amorphous InGaZnO4, O atom (bonded to 1 In and 2 Ga; 3.30 Å from the defect) at an O vacancy holding one H (charge +1; as H on metal; the missing O was bonded to 3 In and 1 Ga; nearest metals In at 2.2 Å, Ga at 2.3 Å, In at 2.3 Å, In at 2.7 Å and Ga at 3.6 Å) by r2SCAN (remark: such values missed their lab check; a learned potential made the glass) → C_Q (e²qQ/h) of ¹⁷O 4.89 MHz, EFG asymmetry parameter η 0.61